Calculated properties

With r2SCAN with spin–orbit coupling, we obtain for trigonal Ir1 Ni2 (#164) an orbital moments (spins along c, Ir) of 0.020 μB, an orbital moments (spins along a, Ni) of 0.041 μB and an orbital moments (spins along a, Ir) of 0.089 μB. Calculations on hole-type charge carriers in orthorhombic Ba3 Si2 Sr1 (#26) with HSE06 with spin–orbit coupling yield a highest power factor over relaxation time (300 K) of 8.1 ×10¹⁰ W/(m K² s) and a highest power factor over relaxation time (600 K) of 20 ×10¹⁰ W/(m K² s). With DFT-r2SCAN, we obtain for PtAuZn2 (Cmmm) a field gradient Vzz (Pt) of 10.2 ×10²¹ V/m², a field gradient's asymmetry (Pt) of 0.47, a field gradient Vzz (Au) of -17.4 ×10²¹ V/m², a field gradient's asymmetry (Au) of 0.52, a quadrupole coupling size (Au) of 230 MHz and a highest NQR line (Au) of 120 MHz. Calculations on a Mn_Mo center in rhombohedral Mo1 O12 Y6 (#148) (defect formation energy minimized over growth conditions) with r2SCAN with HSE06 band edges yield a formation energy with Fermi level at valence band top (charge -2) of 5.31 eV. Calculations on Au-197 Moessbauer spectrometry of monoclinic As3 Au1 Sn2 (#9) with r2SCAN+rVV10 yield a quadrupole splitting (Au) of 1.16 mm/s, a field gradient Vzz (Au) of 9.97 ×10²¹ V/m² and a field gradient's asymmetry (Au) of 0.77. With DFT-r2SCAN, we obtain for the Si–a-Ti0.7Ga0.3O1.85 interface (remark: a learned potential made the glass; this method failed its lab check) an insulator density of 3.751 g/cm³ and an insulator's optical permittivity of 4.312. Calculations on monoclinic Au2 Ca8 Ni1 (#12) with DFT-r2SCAN yield a field gradient Vzz (Au) of -14.2 ×10²¹ V/m² and a field gradient's asymmetry (Au) of 0.48. Calculations on orthorhombic SiP2 (Pbam) with r2SCAN with spin–orbit coupling yield a undoped conductivity over relaxation time (600 K) of 1.5e-05 ×10¹⁸ per Ω m s. Calculations on monoclinic Cd1 Cu2 Ge1 S2 Te2 (#5) with DFT-r2SCAN yield a rms displacement at 298 K (Cu, a) of 0.131 Å, a rms displacement at 298 K (Cu, b) of 0.131 Å, a rms displacement at 298 K (Cu, c) of 0.132 Å, a rms displacement at 298 K (Cd, a) of 0.131 Å, a rms displacement at 298 K (Cd, b) of 0.124 Å and a rms displacement at 298 K (Cd, c) of 0.123 Å. Calculations on orthorhombic H5 Ir1 Y1 (#71) with DFT-r2SCAN yield a daylight through a 10 nm film of 69 %. Calculations on quadruple perovskite HoCu3Fe4O12 (calculated at 300 K) with r2SCAN+U yield a frequency below which heat is carried (50%) of 120 cm-1 and a frequency below which heat is carried (90%) of 493 cm-1. With DFT-r2SCAN, we obtain for YPt2Zn9 (I41/amd) a field gradient Vzz (Pt) of 10.3 ×10²¹ V/m² and a field gradient's asymmetry (Pt) of 0.66. Calculations on monoclinic Au1 Ba6 I3 P2 (#12) with r2SCAN+rVV10 yield a states at the Fermi level of 0.095 per eV per atom. With r2SCAN+rVV10, we obtain for Fm-3m ThN(111) on P3221 SiO2(10-10) an interface dipole of 0.26 eV. Calculations on tetragonal Ba5 Ga1 Si2 (#140) with DFT-r2SCAN yield a universal anisotropy index of 0.43. With r2SCAN+rVV10 with HSE06 band edges, we obtain for a Mo_V center in monoclinic O8 Sc1 Te2 V1 (#14) (defect formation energy minimized over growth conditions) a formation energy with Fermi level at valence band top (charge +1) of -2.28 eV, a formation energy with Fermi level at valence band top (charge 0) of 0.81 eV and a formation energy with Fermi level at valence band top (charge -1) of 4.43 eV.